DFT results

According to r2SCAN meta-GGA, the Mössbauer signal from 99Ru nuclei in ScTaRu₂ (P4/mmm, #123) has a ruthenium isomer shift referenced to metallic ruthenium of -0.06 mm/s, a signed quadrupole coupling constant (QCC) of Ru of 0.05 mm/s, a ruthenium electric field gradient (Vzz) of 0.64 ×10²¹ V/m² and an EFG asymmetry parameter η at the Ru site of 0.00.